First-principles data

DFT-HSE06 gives Au2AgZn (P4/mmm) a lowest optical phonon at the zone centre (negative if imaginary) of 64.35 cm⁻¹. HISS predicts that Ti3Mo2Pt (P4/mmm) has a volume of 15.4 Å³/atom. DFT-PBEsol gives RbY$_2$CsS$_4$ (P$\bar{6}$m2, no. 187) a bulk modulus of 46 GPa. MS-B86bl gives ThOsH$_6$ (R$\bar{3}$m, no. 166) (biaxial ε$_∥$ = +2%, (10$\bar{1}$0) plane) a theoretical smallest direct gap of 2.637 eV. DFT-PBEsol gives W$_4$Nb$_7$Mo (I4/mmm, no. 139) a lowest optical phonon at the zone centre (negative if imaginary) of 70.95 cm⁻¹. DFT-r2SCAN predicts that ScZrAl (P4/nmm) has a density of states within about 0.2 eV of the Fermi level of 0.737 states/eV per atom, a Drude plasma energy (mean over directions) of 3.131 eV, a Drude plasma energy (in the basal plane) of 3.592 eV, a Drude plasma energy (along c) of 1.898 eV, a resistivity times mean free path, ρλ (mean over directions) of 17.93 10⁻¹⁶ Ω m² and a resistivity times mean free path, ρλ (in the basal plane) of 13.90 10⁻¹⁶ Ω m². DFT-r2SCAN gives In$_3$Ga$_2$As$_5$ (R3m, no. 160) a volume of 26.2 Å³/atom. DFT-r2SCAN predicts that HfZrO (P3m1, no. 156) has a density of states within about 0.2 eV of the Fermi level of 0.247 states/eV per atom, a mean Fermi velocity of 6.202 10⁵ m/s, a Drude plasma energy (mean over directions) of 4.229 eV, a Drude plasma energy (in the basal plane) of 3.528 eV, a Drude plasma energy (along c) of 5.362 eV and a resistivity times mean free path, ρλ (mean over directions) of 18.69 10⁻¹⁶ Ω m².